Crystal & Symmetry & System & Functional & Remark & Result \\
\hline
ZrIrPdAl & F-43m & - & GGA-PBEsol & - & density of states within about 0.4 eV of the Fermi energy 0.574 states/eV per atom \\
La$_{2}$NiGeO$_{6}$ & C2/m & Ni$_\text{La}$[0], 30-atom cell & LDA & not the ground state & calculated largest energy gap near the Fermi level 0.315 eV; calculated energy of the lowest unoccupied state relative to the highest occupied state 0.315 eV \\